DFT results

monoclinic HfO<sub>2</sub>, complex formed by a Si-for-Hf substitution and interstitial H, defect charge 0, electron spin 1/2, point symmetry ~C1 | DD-PBE0 on HSE06 geometries (remark: this charge is never the stable one) | total net spin on hydrogen atoms 0.23 electrons | total net spin on hafnium atoms 0.03 electrons | total net spin on oxygen atoms 0.36 electrons | total net spin on silicon atoms 0.38 electrons